First-principles data

ordered Cd0.5Zn0.5Se0.5Te0.5 [R3m, rhombohedral], (11-20) facet, 12.7 Å film by DFT (LDA) -> ⟨dNN⟩ 2.507 angstrom, film thickness t from the outermost nuclear positions 11.64 angstrom, minimum atomic pair distance r_min 2.397 angstrom